compound	space group	case	method	d$_{min}$(Sc–P), q = 0 [Å]	Sc dopant offset from the lattice site at q = 0 [Å]
zinc-blende gallium phosphide	F-43m, #216	Sc-for-Ga substitution	HSE06	2.48	0.12